Crystal	Functional	Result
Fm-3m TiN(100) on Fd-3m CoCr2O4(100)	r2SCAN+rVV10	minimum atom–atom distance between film and substrate 1.83 Å; interface dipole Δ -3.03 eV
Tm(0001)/C-type Pr$_2$O$_3$(110)	r2SCAN+rVV10	minimum atom–atom distance between film and substrate 2.09 Å; interface dipole Δ 2.27 eV
Fm-3m Al(110) on I41/a SrMoO4(112), fit 4	r2SCAN+rVV10	minimum atom–atom distance between film and substrate 1.78 Å; interface dipole Δ 0.520 eV
HfC(100)/Ba$_3$GeO(010)	r2SCAN+rVV10	minimum atom–atom distance between film and substrate 2.09 Å; interface dipole Δ 2.18 eV
NiSi$_2$(110)/tetragonal BaTiO$_3$(100)	r2SCAN+rVV10	minimum atom–atom distance between film and substrate 1.68 Å; interface dipole Δ 0.489 eV
ZrRh$_3$(100)/BaO(100), lattice match 2	r2SCAN+rVV10	minimum atom–atom distance between film and substrate 2.12 Å; interface dipole Δ 3.00 eV
P-421m BaSe3(100) on R-3m B(10-11), fit 2	r2SCAN+rVV10	minimum atom–atom distance between film and substrate 1.98 Å; interface dipole Δ 0.0759 eV
Cr(110)/MgSc$_2$S$_4$(110)	r2SCAN+rVV10	minimum atom–atom distance between film and substrate 2.31 Å; interface dipole Δ 0.559 eV
bcc W(110)/rhombohedral InSe(0001)	r2SCAN+rVV10	minimum atom–atom distance between film and substrate 2.50 Å; interface dipole Δ -0.387 eV
HoTl(110)/BaWO$_4$(101)	r2SCAN+rVV10	minimum atom–atom distance between film and substrate 2.12 Å; interface dipole Δ 2.62 eV
LiPd(10$\bar{1}$0)/Ba$_2$ZnAs$_2$(010), lattice match 3	r2SCAN+rVV10	minimum atom–atom distance between film and substrate 2.56 Å; interface dipole Δ 2.34 eV
Fm-3m Al(100) on Pca21 ZrO2(100)	r2SCAN+rVV10	minimum atom–atom distance between film and substrate 1.78 Å; interface dipole Δ 0.364 eV
CrO$_2$(100)/MgO(100)	r2SCAN+rVV10	minimum atom–atom distance between film and substrate 1.99 Å; interface dipole Δ 1.51 eV
FePd(100)/cubic ZnS(110)	r2SCAN+rVV10	minimum atom–atom distance between film and substrate 2.29 Å; interface dipole Δ -0.683 eV
HfB$_2$(11$\bar{2}$0)/SiO$_2$(001) [I$\bar{4}$2d], lattice match 3	r2SCAN+rVV10	minimum atom–atom distance between film and substrate 1.40 Å
ScPt$_3$(110)/PbTi$_3$O$_7$(100)	r2SCAN+rVV10	minimum atom–atom distance between film and substrate 1.96 Å; interface dipole Δ 0.621 eV